Calculated properties

Crystal  Case  Theory  Remark  Result
tetragonal SrTiO₃  Co-on-Ti substitution, charge -1, spin 2, about C1 symmetry, nucleus: Co with 6 O at 1.85 to 2.03 Å, part of the defect and with the most spin  r²SCAN on HSE06 geometries  transition-metal guests' couplings missed their lab check; the ground state is unsure; some of the distortion may be the host's own; the orbital term is left out, and may be large; in a test radical the isotropic part was over 25% off the all-electron value  one-third of the trace of the ⁵⁹Co hyperfine tensor -133 MHz; anisotropic ⁵⁹Co hyperfine parameter b (A∥ = a + 2b) 40.8 MHz
OH-terminated amorphous InGaZnO₄ (6.9 OH nm⁻²)  band of the O-H stretch of weakly hydrogen-bonded OH bonded to Ga and In (one mode per cell) at the reacting site before the step O-H* + O-SiH3* → (O)2SiH2* + H2 (earlier: SiH3(NiPr2) binds at O-H and loses NiPr2 as HNiPr2), 1.2 nm² supercell  r²SCAN+rVV10  one small patch, and a learned potential made the glass  d_avg of the bonds involved in the stretching mode 0.968 Å; longitudinal interatomic force constant (Cartesian IFC) of the bond 46.3 eV/Å²; hydrogen-bond length from H to H 1.83 Å
gas-phase abstraction Rh(EtCp)(CO)2 + O → Rh(cyclo[C(CH2CH2)CHCHCHCH])(CO)2 + OH  -  PW6B95-D3(BJ)//ωB97X-D3(BJ)  the same calculation in ωB97M-V missed its lab check on activation energies; the saddle lies below the separated products  ΔH‡ (298 K, triplet path, vs. separated reactants) -35.6 kJ mol⁻¹
C_O-H complex near the amorphous Al₂O₃/bixbyite In₂O₃(001) interface  6.2 Å deep in bixbyite-phase In₂O₃, relative to interface 1  TASK  one site in one model; a metastable level in HSE06; the passivant doesn't stay bonded at the defect; includes a wider rearrangement of the stack; an unsure charge correction; its depth differs with its charge; the same calculation in HSE06 missed its lab check  ε(+5/+4) − E_VBM of bixbyite In₂O₃ 2.31 eV
CCHC(CC)CC(ads) → CCHCCC(ads) + C2(ads) on mixed-terminated (Al/Ru) RuAl(110)  -  harmonic transition-state theory on rev-vdW-DF2  this method missed its lab check on barriers  base-10 logarithm of the forward reaction rate constant in s⁻¹ at 200 °C 1.3; base-10 logarithm of the forward reaction rate constant in s⁻¹ at 300 °C 3.4; base-10 logarithm of the forward reaction rate constant in s⁻¹ at 400 °C 4.9; log10 of the backward rate constant in site⁻¹ s⁻¹ at 300 °C and unit coverages 4.9
single tungsten adatom at an A-type step, with its square microfacet, on Ag(111)  -  transition-state theory on RPBE with r²SCAN+rVV10's prefactor  the same calculation in r2SCAN+rVV10 missed its lab check on barriers; the adatom is metastable, as it's lower once it enters or rearranges the surface  ledge-diffusion hop rate per path along the step bottom at 25 °C 960000 s⁻¹; ledge-diffusion hop rate per path along the step bottom at 100 °C 1.8e+07 s⁻¹; ledge-diffusion hop rate per path along the step bottom at 250 °C 5.3e+08 s⁻¹; ledge-diffusion hop rate per path along the step bottom at 400 °C 3.4e+09 s⁻¹
N₂/InP(110), clean surface  adsorbed without dissociation, 0.68/nm²  r²SCAN+rVV10  -  shortest adsorbate–surface N–In distance 2.82 Å; largest adsorption-induced change in N-N bond length 0.000 Å
bare Ge(100), with buckled dimers (p(2×2))  Hf atom (bonded to 3 N and 5 C, and to Ge of the surface) of intact adsorbed HfCp(NMe2)3, coverage 0.78 per nm²  r²SCAN ΔSCF on r²SCAN+rVV10 geometries  its lab check passed, but had no case like this; partly dissociated, with a bond stretched by over 18%; its calibration, in a metal, may not carry over; less sure, as electrons probably drifted into a level that the hole pulls down; less sure for a transition metal in a compound  EB(Hf 4f7/2) (adsorbate-free surface E_vac = 0, calibrated to one experimental line) 21.27 eV